DFT results

B2GP-PLYP-D3(BJ)//ωB97X-D3(BJ) gives the gas-phase dissociation Rh(Me-amd)(C2H4)2 → Rh(Me-amd)(C2H4) + C2H4 (Me-amd: N,N'-dimethylacetamidinato) (remark: not checked against measurements) a bond dissociation energy at 0 K of 1.78 eV.
CCSD(T)//ωB97X-D3(BJ) predicts that the gas-phase dissociation SiH2(NHtBu) → SiH(NHtBu) + H (remark: not checked against measurements) has a bond dissociation energy at 0 K of 2.10 eV.
PBE0-D3(BJ)//ωB97X-D3(BJ) predicts that the gas-phase dissociation SiEt(NMe2)2 → Si(NMe2)2 + C2H5 (remark: not checked against measurements) has a bond dissociation energy at 0 K of 1.66 eV.
r2SCAN-D4//ωB97X-D3(BJ) gives the gas-phase dissociation RhCp(cod) → Rh(cod) + Cp (cod: 1,5-cyclooctadiene) (remark: not checked against measurements) a bond dissociation energy at 0 K of 3.89 eV.
B2GP-PLYP-D3(BJ)//ωB97X-D3(BJ) gives the gas-phase dissociation Si(SiMe3)F2 → Si(SiMe3)F + F (remark: not checked against measurements) a bond dissociation energy at 0 K of 5.61 eV.
B2GP-PLYP-D3(BJ)//ωB97X-D3(BJ) predicts that the gas-phase dissociation C6H6 → Ph + H (parent molecule: benzene) (remark: not checked against measurements) has a bond dissociation energy at 0 K of 4.77 eV.
B2GP-PLYP-D3(BJ)//ωB97X-D3(BJ) gives the gas-phase bond fission of CH2I yielding CHI + H (remark: not checked against measurements; a ground state's spin is unsure) a bond dissociation energy at 0 K of 4.45 eV.
CCSD(T)//ωB97X-D3(BJ) gives the gas-phase dissociation Ga(OMe)3 → Ga(OMe)2 + OCH3 (remark: not checked against measurements) a bond dissociation energy at 0 K of 3.89 eV.
CCSD(T)//ωB97X-D3(BJ) gives the gas-phase bond cleavage of CF3CF=CH2 giving CH2CFCF2 + F (parent molecule: 2,3,3,3-tetrafluoropropene) (remark: not checked against measurements) a bond dissociation energy at 0 K of 5.06 eV.
r2SCAN-D4//ωB97X-D3(BJ) gives the gas-phase bond fission of GeCl2(CO) yielding GeCl(CO) + Cl (remark: not checked against measurements) a bond dissociation energy at 0 K of 3.51 eV.
PBE0-D3(BJ)//ωB97X-D3(BJ) gives the gas-phase dissociation Ta(vinyl)F4 → TaF4 + C2H3 (remark: not checked against measurements) a bond dissociation energy at 0 K of 3.32 eV.
r2SCAN-D4//ωB97X-D3(BJ) predicts that the gas-phase bond fission of NbBr5 yielding NbBr4 + Br (remark: not checked against measurements) has a bond dissociation energy at 0 K of 2.39 eV.